Within optPBE-vdW, the (10-10) Ca₃STe₂ surface in P6₃/mmc (film 7.3 angstroms in thickness) (remark: doubtful: the cells may differ in a second way, such as a distortion that only some of them made, so their differences needn't come from the stated change) is found to have a VBM depth below vacuum of 4.18 eV.